{"compound": "BaF₂₀Nb₆Sr₂", "space_group": "#15", "method": "GGA-PBEsol", "net magnetic moment μ [Bohr magnetons per atom]": 0.00}